Computed values

| compound | symmetry | case | observed | method | remark | electron affinity [eV] |
|---|---|---|---|---|---|---|
| ordered Ge0.75Si0.25(10-10) slab | P6_3mc | 13.6 Å film, hydrogen-capped | - | PBE+D3(BJ) | - | 3.7 |
| WTe2 | R3m | ultrathin sheet, 1 layer | - | DFT-PBE | - | 3.7 |
| wurtzite GaAs(11-20) slab | - | 10.2 Å film | GaAs (cubic, F-43m): electron affinity = 4.07 eV | DFT-r2SCAN | - | 3.8 |
| CaHF(110) slab | F-43m | 9.5 Å film | - | DFT-PBEsol | - | 0.9 |
| zinc-blende GaN(110) slab | - | 9.6 Å film | GaN (P63mc): electron affinity = 4 eV | HSE06@PBE | - | 4.0 |
| ordered Zr0.5Ti0.5O2(100) slab | I-4m2 | 7.8 Å film | - | DFT-PBE | - | 3.8 |
| AuAlS3(010) slab | Cc | 22.5 Å film | - | HSE06@PBE | doubtful: the step to a band edge, which was taken from another method's bands, may not hold here | 5.6 |
| Ba2PbAs2 | Cmc21 | (100) surface, 6.7 Å film | - | DFT-PBEsol | - | 3.0 |
| PbCdTe2 | R3m | ultrathin sheet, 1 layer | - | DFT (LDA) | doubtful | 4.5 |
| ScIn3Te4(100) slab | I-42m | 8.3 Å film | - | DFT (LDA) | - | 4.7 |
| In2GaP2As(100) slab | Imm2 | 8.2 Å film | - | revPBE | - | 3.8 |
| Y2Ni2BiSb(11-20) slab | R3m | 4.5 Å film | - | DFT-r2SCAN | - | 3.1 |